HSE06 run on RbCeS2 (space group R-3m) finished: electronic dielectric constant = 4.27, real part of the refractive index = 2.07, optical birefringence = 0.216, reflectivity below the band gap = 0.121, electronic polarizability = 14.7 Å³ per formula unit
HSE06 run on tetragonal strontium carbide (space group I4/mmm, No. 139) finished: electronic dielectric constant = 3.27, real part of the refractive index = 1.81, optical birefringence = 0.163, reflectivity below the band gap = 0.083, electronic polarizability = 5.89 Å³ per formula unit
HSE06 run on Rb₂NaTmCl₆ (space group Fm3̄m, No. 225) finished: electronic dielectric constant = 2.56, real part of the refractive index = 1.60, optical birefringence = 0.000, reflectivity below the band gap = 0.053, electronic polarizability = 23.3 Å³ per formula unit
HSE06 run on AlGeP (space group P3m1, No. 156) finished: electronic dielectric constant = 9.45, real part of the refractive index = 3.07, optical birefringence = 0.061, reflectivity below the band gap = 0.259, electronic polarizability = 11.3 Å³ per formula unit
r²SCAN and r²SCAN+rVV10 run on germanium telluride (space group Pnma, No. 62) finished: electronic dielectric constant = 17.9, phonon contribution to the static permittivity = 5.99, real part of the refractive index = 4.23, optical birefringence = 1.068, reflectivity below the band gap = 0.381, electronic polarizability = 11.5 Å³ per formula unit [observed: GeTe (R3m): electronic permittivity 36 (295 K); GeTe (distorted rock-salt, R3m): refractive index 6 (electronic part, low-frequency (long-wavelength) limit)]
HSE06 run on SrCo(AsO₄)(OH) (space group P2₁2₁2₁, No. 19) finished: electronic dielectric constant = 3.17, real part of the refractive index = 1.78, optical birefringence = 0.020, reflectivity below the band gap = 0.079, electronic polarizability = 10.6 Å³ per formula unit
r²SCAN and r²SCAN+rVV10 run on In₂AlSb₃ (space group I4̄m2, No. 119) finished: electronic dielectric constant = 12.8, phonon contribution to the static permittivity = 1.78, real part of the refractive index = 3.58, optical birefringence = 0.019, reflectivity below the band gap = 0.318, electronic polarizability = 37.4 Å³ per formula unit
r²SCAN+U and HSE06 run on Sr₆MnO₈ (space group Fm3̄m, No. 225) finished: electronic dielectric constant = 3.55, phonon contribution to the static permittivity = 10.7, real part of the refractive index = 1.88, optical birefringence = 0.000, reflectivity below the band gap = 0.094, electronic polarizability = 27.4 Å³ per formula unit
HSE06 run on AuSnF6 (space group P-1) finished: electronic dielectric constant = 2.53, real part of the refractive index = 1.59, optical birefringence = 0.131, reflectivity below the band gap = 0.052, electronic polarizability = 9.20 Å³ per formula unit
HSE06 run on MnMoSe₄ (space group P6̄m2, No. 187) finished: electronic dielectric constant = 12.6, real part of the refractive index = 3.54, optical birefringence = 1.195, reflectivity below the band gap = 0.314, electronic polarizability = 23.6 Å³ per formula unit
r2SCAN run on t-lanthanum vanadate finished: electronic dielectric constant = 3.91, phonon contribution to the static permittivity = 8.05, real part of the refractive index = 1.98, optical birefringence = 0.207, reflectivity below the band gap = 0.108, electronic polarizability = 10.7 Å³ per formula unit
r²SCAN+U and HSE06 run on BaWF₆ (space group C2/m, No. 12) (remark: has imaginary modes) finished: electronic dielectric constant = 2.40, real part of the refractive index = 1.55, optical birefringence = 0.045, reflectivity below the band gap = 0.046, electronic polarizability = 9.16 Å³ per formula unit, maximum polar LO phonon wavenumber = 601 cm⁻¹